Within MACE-MPA-0 (machine-learned potential), Y2RuZnC in P4/mmm is found to have a formation enthalpy of -0.42 eV atom⁻¹.
PdPtTe2 in P-3m1 (superlattice with a 3 + 3 repeat) was studied in SevenNet-l3i5 (machine-learned potential), where its formation enthalpy equals -0.31 eV atom⁻¹.
Ru6Al5Ge in Cmmm was studied in DFT-r2SCAN (remark: doubtful: it includes the strain energy of another functional's geometry), where its formation enthalpy equals -0.68 eV atom⁻¹.
AgIn in Pnma was studied in MS0 (remark: doubtful: it includes the strain energy of another functional's geometry), where its formation enthalpy equals -0.06 eV atom⁻¹.
Within PET-OMAD-S (machine-learned potential), TiTaRe2Mo2 in Imm2 (superlattice with a 1 + 1 repeat) is found to have a formation enthalpy of -0.09 eV atom⁻¹.
NbMo2Al in P4/mmm was studied in r2SCAN+SOC, where its formation enthalpy equals -0.09 eV atom⁻¹.
MgPb2SnSe4 in C2/m was studied in DFT-r2SCAN, where its formation enthalpy equals -0.78 eV atom⁻¹.
Zn4S2SeTe in P-4m2 was studied in MS0, where its formation enthalpy equals -0.65 eV atom⁻¹.
Within DFT (LDA), Ti4Fe3Ir in P4/mmm is found to have a formation enthalpy of -0.62 eV atom⁻¹.
Nb3Sb in Pm-3n was studied in LAK (remark: doubtful: it includes the strain energy of another functional's geometry), where its formation enthalpy equals -0.32 eV atom⁻¹.
Within DFT-r2SCAN, CrMoAs4 in P-6m2 (1 + 1 superlattice) is found to have a formation enthalpy of -0.07 eV atom⁻¹.
Within DFT-PBEsol, Hf2CuPd in Pmm2 (3 + 3 superlattice) is found to have a formation enthalpy of -0.41 eV atom⁻¹.
Within PET-OMat-S (machine-learned potential), LuHfMnNi2 in Pmmn (2 + 2 superlattice) is found to have a formation enthalpy of -0.33 eV atom⁻¹.
NbW3 in Immm was studied in DFT-HSE06, where its formation enthalpy equals -0.06 eV atom⁻¹.
α-silver gallium oxide was studied in WC (remark: doubtful: it includes the strain energy of another functional's geometry), where its formation enthalpy equals -1.31 eV atom⁻¹.
Within DFT-PBEsol, Pb5SnS6 in P4/mmm is found to have a formation enthalpy of -0.55 eV atom⁻¹.
CaPbP2 in I-42d was studied in rSCAN, where its formation enthalpy equals -0.37 eV atom⁻¹.
Within DFT-HSE06, ZnSiAsP in I212121 (superlattice with a 1 + 1 repeat) is found to have a formation enthalpy of -0.33 eV atom⁻¹.
Within DFT (LDA), ZrRh in Cmmm (remark: doubtful: it includes the strain energy of another functional's geometry) is found to have a formation enthalpy of -0.75 eV atom⁻¹.
SrCaAg2AsP in P3m1 (superlattice with a 1 + 1 repeat) was studied in DFT-PBEsol, where its formation enthalpy equals -0.77 eV atom⁻¹.
Zr2PdAuGa2 in P-3m1 (superlattice with a 2 + 2 repeat) was studied in PET-OMAD-S (machine-learned potential), where its formation enthalpy equals -0.71 eV atom⁻¹.
Within DFT-HSE06, ε-Cu3Sn in Pmmn (remark: doubtful: it includes the strain energy of another functional's geometry) is found to have a formation enthalpy of -0.05 eV atom⁻¹. When Cu3Sn (Pmmn) is measured, the formation enthalpy is -32.8 kJ/mol (orthorhombic Cu3Ti type).
Rh4Ni in I4/mmm was studied in TM (remark: doubtful: it includes the strain energy of another functional's geometry), where its formation enthalpy equals 0.03 eV atom⁻¹.
Sc4CoZnAlGa in R3m (superlattice with a 1 + 1 repeat) was studied in DFT-PBEsol, where its formation enthalpy equals -0.46 eV atom⁻¹.